* layered perovskite distrontium ruthenate (I4/mmm): vdW-DF-cx density of states within about 0.2 eV of the Fermi level 0.506 states/eV per atom
* FeCu8 intermetallic (I4/mmm), (001) face, 5.3 Å thick film: r2SCAN (remark: not the ground state) density of states within about 0.2 eV of the Fermi level 0.466 states/eV per atom, largest spin moment on one atom 3.321 μB
* Sr3Cu4Al2 (C2/m): r2SCAN density of states within about 0.2 eV of the Fermi level 0.501 states/eV per atom
* RhCoAl2 intermetallic (Fm-3m): PBEsol density of states within about 0.2 eV of the Fermi level 0.392 states/eV per atom, mean Fermi velocity 3.798 10⁵ m/s, shear modulus (Hill average) 100.8 GPa, Young's modulus (Hill average) 259.1 GPa, elastic constant C11 296.2 GPa, elastic constant C12 153.7 GPa
* YInBi2 (P4/mmm): r2SCAN density of states within about 0.2 eV of the Fermi level 0.476 states/eV per atom, mean Fermi velocity 7.247 10⁵ m/s
* BaNiGe2 (barium nickel germanide) (R-3m), (11-20) face, 14.2 Å thick film: BEEF-vdW (remark: doubtful) density of states within about 0.2 eV of the Fermi level 0.649 states/eV per atom
* MgScCu2Ga2 intermetallic (P-3m1), (11-20) face, 4.2 Å thick film: HISS+SOC density of states within about 0.2 eV of the Fermi level 0.432 states/eV per atom
* Mg2Rh intermetallic (I4/mmm), (110) face, 11.2 Å thick film: r2SCAN (remark: doubtful) density of states within about 0.2 eV of the Fermi level 0.448 states/eV per atom
* Nb3WC4 (niobium tungsten carbide) (R-3m), (11-20) face, 6.3 Å thick film: r²SCAN+SOC (remark: doubtful) density of states within about 0.2 eV of the Fermi level 0.475 states/eV per atom
* BaPd2GaSb (barium palladium gallium antimonide) (P4/nmm), (100) face, 9.3 Å thick film: HSE06 density of states within about 0.2 eV of the Fermi level 0.405 states/eV per atom
* Ir4Rh4Ni (I4/mmm), (110) surface, 11.3 Å film: LDA density of states within about 0.2 eV of the Fermi level 1.340 states/eV per atom
* MgLaYAg intermetallic (P4mm): MS-PBEl density of states within about 0.2 eV of the Fermi level 0.922 states/eV per atom, mean Fermi velocity 2.709 10⁵ m/s